r2SCAN on HSE06 geometries gives the V_O-Y_Zr complex in ordered Hf0.5Zr0.5O2 (No. 7) (polar orthorhombic phase, Hf and Zr in alternate (001) planes, charge +2, spin 1/2, on the O site with 1 Hf and 2 Zr at a mean 2.11 Å, about C1 symmetry, nucleus: O with 2 Hf at 2.11 to 2.14 Å, 1 O at 2.30 Å and 1 Y at 2.35 Å, with the most spin) (remark: in a test radical the isotropic part was over 25% off the all-electron value) an isotropic ¹⁷O hyperfine coupling a of -80.4 MHz and an axial ¹⁷O hyperfine coupling b (A∥ = a + 2b) of -81.3 MHz.
DD-PBE0 on HSE06 geometries predicts that the V_O-Y_Hf complex in ferroelectric orthorhombic hafnia (charge +2, spin 1/2, on the O site with 3 Hf at a mean 2.10 Å, about C1 symmetry, nucleus: O with 3 Hf at 2.03 to 2.18 Å, 4.95 Å from the atom with the most spin) (remark: the electron may be partly the host's own) has an isotropic ¹⁷O hyperfine coupling a of -3.10 MHz, an axial ¹⁷O hyperfine coupling b (A∥ = a + 2b) of -3.67 MHz, a quadrupole coupling eQVzz/h of ¹⁷O of 1.76 MHz and a net spin on the atom (in its Voronoi cell) of 0.020 electrons.
DD-PBE0 on HSE06 geometries predicts that the S_O-Cu_Zn complex in zincite (zinc oxide) (charge +1, spin 1, about Cs symmetry, nucleus: O with 4 Zn at 1.95 to 1.98 Å, 5.39 Å from the atom with the most spin) has an isotropic ¹⁷O hyperfine coupling a of -2.37 MHz, an axial ¹⁷O hyperfine coupling b (A∥ = a + 2b) of -1.60 MHz, a quadrupole coupling eQVzz/h of ¹⁷O of -0.55 MHz and a net spin on the atom (in its Voronoi cell) of 0.018 electrons.
PBEsol on HSE06 geometries gives the Cu_i-Mg_Al complex in corundum (aluminum oxide) (charge -1, spin 1/2, about C3 symmetry, nucleus: O with 4 Al at 1.92 to 2.05 Å and 1 Cu at 2.18 Å, 3.9 Å from the atom with the most spin, mean of 3 alike) (remark: this charge is never the stable one) an isotropic ¹⁷O hyperfine coupling a of -19.9 MHz, an axial ¹⁷O hyperfine coupling b (A∥ = a + 2b) of -0.87 MHz, a quadrupole coupling eQVzz/h of ¹⁷O of 1.63 MHz and a net spin on the atom (in its Voronoi cell) of 0.008 electrons.
DD-PBE0 on HSE06 geometries predicts that F on O's site next to F on O's site in MgO (Fm-3m) (charge +1, spin 1/2, about D2h symmetry, nucleus: O with 6 Mg at 2.09 to 2.12 Å, 3.64 Å from the atom with the most spin, mean of 8 alike) (remark: this charge is never the stable one) has an isotropic ¹⁷O hyperfine coupling a of -12.9 MHz, an axial ¹⁷O hyperfine coupling b (A∥ = a + 2b) of -0.35 MHz and a net spin on the atom (in its Voronoi cell) of 0.004 electrons.
PBEsol on HSE06 geometries gives Mo_Ge in rutile germania (charge +1, spin 1/2, about D2h symmetry, nucleus: O with 3 Ge at 1.88 to 1.92 Å, 3.45 Å from the atom with the most spin, mean of 4 alike) an isotropic ¹⁷O hyperfine coupling a of -5.95 MHz, an axial ¹⁷O hyperfine coupling b (A∥ = a + 2b) of -1.23 MHz, a quadrupole coupling eQVzz/h of ¹⁷O of 7.90 MHz and a net spin on the atom (in its Voronoi cell) of 0.007 electrons.
DD-PBE0 on HSE06 geometries gives Bi_Y in cubic yttria (No. 206) (charge -3, spin 1/2, on the Y site with 6 O at a mean 2.28 Å, about C1 symmetry, nucleus: O with 3 Y at 2.10 to 2.27 Å, 3.2 Å from the atom with the most spin) (remark: this charge is never the stable one) an isotropic ¹⁷O hyperfine coupling a of -10.4 MHz, an axial ¹⁷O hyperfine coupling b (A∥ = a + 2b) of -4.14 MHz, a quadrupole coupling eQVzz/h of ¹⁷O of -1.29 MHz and a net spin on the atom (in its Voronoi cell) of 0.039 electrons.
r2SCAN on HSE06 geometries gives the Cl_O-Ca_Zr complex in monoclinic zirconium dioxide (No. 14) (charge -2, spin 1/2, on the O site with 3 Zr at a mean 2.09 Å, about C1 symmetry, nucleus: O with 4 Zr at 2.13 to 2.23 Å, 2.16 Å from the atom with the most spin) (remark: in a test radical the isotropic part was over 25% off the all-electron value) an isotropic ¹⁷O hyperfine coupling a of -2.40 MHz and an axial ¹⁷O hyperfine coupling b (A∥ = a + 2b) of -2.73 MHz.
HSE06 predicts that the S_O-Be_Ga complex in beta-gallium(III) oxide (charge 0, spin 1/2, on the Ga site with 4 O at a mean 1.84 Å and the O site with 3 Ga at a mean 1.91 Å, about Cs symmetry, nucleus: O with 1 Be at 1.61 Å and 2 Ga at 1.84 to 1.93 Å, 2.81 Å from the atom with the most spin, mean of 2 alike) (remark: this charge is never the stable one) has an isotropic ¹⁷O hyperfine coupling a of -10.6 MHz, an axial ¹⁷O hyperfine coupling b (A∥ = a + 2b) of -8.08 MHz, a quadrupole coupling eQVzz/h of ¹⁷O of 5.32 MHz, a field-gradient asymmetry η of 0.43, a net spin on the atom (in its Voronoi cell) of 0.046 electrons and a net s spin on the atom (in its PAW sphere) of 0.002 electrons.
DD-PBE0 on HSE06 geometries predicts that La on Zr's site next to a vacancy of O in ZrSiO4 (I41/amd) (charge 0, spin 1/2, about Cs symmetry, nucleus: O with 1 Si at 1.63 Å and 2 Zr at 2.13 to 2.34 Å, 3.3 Å from the atom with the most spin, mean of 2 alike) (remark: this charge is never the stable one) has an isotropic ¹⁷O hyperfine coupling a of -4.12 MHz, an axial ¹⁷O hyperfine coupling b (A∥ = a + 2b) of -1.76 MHz and a net spin on the atom (in its Voronoi cell) of 0.021 electrons.
r2SCAN on HSE06 geometries predicts that the S_O-Hf_Si complex in quartz (silica) (No. 154) (charge +3, spin 1/2, about C1 symmetry, nucleus: O with 2 Si at 1.62 to 1.63 Å, 2.78 Å from the atom with the most spin) (remark: in a test radical the isotropic part was over 25% off the all-electron value) has an isotropic ¹⁷O hyperfine coupling a of -21.3 MHz and an axial ¹⁷O hyperfine coupling b (A∥ = a + 2b) of -6.86 MHz.
r2SCAN on HSE06 geometries predicts that Tc_Sn in rutile tin dioxide (No. 136) (charge +2, spin 1/2, about D2h symmetry, nucleus: O with 1 Tc at 1.89 Å and 2 Sn at 2.21 Å, 1.89 Å from the atom with the most spin, mean of 2 alike) (remark: in a test radical the isotropic part was over 25% off the all-electron value) has an isotropic ¹⁷O hyperfine coupling a of 2.14 MHz and an axial ¹⁷O hyperfine coupling b (A∥ = a + 2b) of 2.32 MHz.
DD-PBE0 on HSE06 geometries gives Pd_Ti in tetragonal STO (charge -1, spin 1/2, about C1 symmetry, nucleus: O with 1 Ti at 1.82 Å, 1 Pd at 2.13 Å and 3 Sr at 2.56 to 2.76 Å, 2.13 Å from the atom with the most spin, mean of 2 alike) (remark: some of the distortion may be the host's own) an isotropic ¹⁷O hyperfine coupling a of -101 MHz, an axial ¹⁷O hyperfine coupling b (A∥ = a + 2b) of -18.1 MHz, a quadrupole coupling eQVzz/h of ¹⁷O of -2.42 MHz and a net spin on the atom (in its Voronoi cell) of 0.113 electrons.